Simulation summary

At the PET-MAD-S 1.6 (machine-learned potential) level, a neutral vacancy on the Pb sublattice in SrCa3Pb12 (space group Im-3m) (32-atom cell, μi = μi(pure element)) shows a formation energy of 0.7 eV.